First-principles data

[LDA] HfCoNiIn (#216): theoretical bandgap energy = 0.0 eV
[HISS] CeO2 (cerium(IV) oxide), (111) film, about 9 Å thick: theoretical bandgap energy = 4.2 eV